We ran r2SCAN meta-GGA on FeNNi2Zn (P4/mmm) and found that its field gradient Vzz (Fe) is -3.30 ×10²¹ V/m², its field gradient's asymmetry (Fe) is 0.00, its field gradient Vzz (Ni) is -3.12 ×10²¹ V/m², its field gradient's asymmetry (Ni) is 0.12, its quadrupole coupling size (Ni) is 12.2 MHz and its highest NQR line (Ni) is 6.13 MHz.
We ran r2SCAN meta-GGA on In3Sc4Sn (Pmma) and found that its field gradient Vzz (Sn) is -17.3 ×10²¹ V/m² and its field gradient's asymmetry (Sn) is 0.50.